Within r2SCAN+rVV10, a free-standing (100) film of 6 cation layers cut from monoclinic (P21/c) Hf0.5Zr0.5O2 (Hf and Zr in alternate planes, with 1 × (O replaced by 2 F) on each face per 27 Å² cell) (remark: not checked against measurements) is found to have an average M–O_4c bond length at the lower-vacuum-level surface of 2.21 Å and an average QTAIM atomic charge of O coordinated to 4 cations at the surface with the lower vacuum level of -1.37 e.

Within r2SCAN+rVV10, an M-phase (P21/c) HfO2 (100) film with 6 layers of metal ions and vacuum on both sides (2 O_ads (peroxide)/27 Å² on each face) (remark: not checked against measurements) is found to have an average bond length of 4-fold coordinated surface O of 2.18 Å, a mean net Bader charge of surface O coordinated to 4 metal atoms of -1.34 e, a mean bond length of peroxide O bound to 1 cation (at the surface) of 1.96 Å, a mean Bader charge of peroxide O bound to 1 cation (at the surface) of -0.59 e, a mean bond length of peroxide O bound to 2 cations (at the surface) of 2.14 Å and a mean Bader charge of peroxide O bound to 2 cations (at the surface) of -0.65 e.